First-principles data

BiAgBa2 [Fm-3m, no. 225]
functional: r²SCAN and r²SCAN+rVV10
largest ω_LO among the polar modes: 101 cm-1

LaPO4 [P21/c]
functional: DFT (r2SCAN)
largest ω_LO among the polar modes: 1162 cm-1